{"compound": "CaHOF", "space_group": "Pmn21", "system": "(100) surface, 10.6 Å film", "method": "DFT (r2SCAN)", "electron affinity (EA) [eV]": 1.11}
{"compound": "InCdAgSe3", "space_group": "No. 8", "system": "(010) slab, film thickness 4.3 Å", "method": "PBEsol+D3(BJ)", "electron affinity (EA) [eV]": 3.82}
{"compound": "CuAlF6", "space_group": "R-3", "system": "(11-20) surface, 7.3 Å film", "method": "DFT (r2SCAN)", "electron affinity (EA) [eV]": 10.05}
{"compound": "PbBaCl4", "space_group": "No. 123", "system": "(101) slab, film thickness 8.2 Å", "method": "DFT (PBEsol)", "electron affinity (EA) [eV]": 3.48}
{"compound": "BiAgF4", "space_group": "No. 123", "system": "(101) slab, film thickness 6.5 Å", "method": "DFT (r2SCAN)", "electron affinity (EA) [eV]": 3.45}
{"compound": "TlLi2Cl3", "space_group": "No. 71", "system": "(010) slab, film thickness 7.7 Å", "method": "hybrid DFT (HSE06)", "electron affinity (EA) [eV]": 2.69}
{"compound": "Sn3CdTe4", "space_group": "No. 123", "system": "(110) slab, film thickness 9.3 Å", "method": "hybrid DFT (HSE06)", "remark": "doubtful", "electron affinity (EA) [eV]": 3.83}
{"compound": "Sr4O3F2", "space_group": "No. 12", "system": "(010) slab, film thickness 7.2 Å", "method": "DFT (LDA)", "electron affinity (EA) [eV]": 1.02}
{"compound": "ZnHgTe2", "space_group": "No. 31", "system": "(100) slab, film thickness 4.4 Å", "method": "r2SCAN+rVV10", "electron affinity (EA) [eV]": 3.48}
{"compound": "Y2Ge3N4O3", "space_group": "No. 113", "system": "(100) slab, film thickness 3.9 Å", "method": "hybrid DFT (HSE06)", "electron affinity (EA) [eV]": 2.35}
{"compound": "PbHfCa2O6", "space_group": "No. 14", "system": "(010) slab, film thickness 11.6 Å", "method": "DFT (PBEsol)", "electron affinity (EA) [eV]": 4.43}
{"compound": "Pd3K2Se4", "space_group": "No. 69", "system": "(110) slab, film thickness 5.5 Å", "method": "HISS", "electron affinity (EA) [eV]": 3.59}